Calculated properties

With DFT-PBEsol, we obtain for ordered Cs0.4Li0.6At (C2/m) a computed maximum bandgap in the neighbourhood of the Fermi energy of 2.753 eV and a computed HOMO-LUMO gap of 2.753 eV.